Computed values

Crystal	System	Theory	Remark	Activation barrier (from the adsorbed state) [eV]
bare W(110) slab	reaction MoCl5 → MoCl4* + Cl* at a full inhibitor layer of imidazole (bound by imidazole → C3H3N2* + ½ H2; 6.1 per nm²), 1.48 nm² cell	rev-vdW-DF2//r²SCAN+rVV10	not checked against measurements; the adsorbed precursor is ionized, so this holds only at about one per cell; the inhibitors move aside, over an unknown barrier	1.65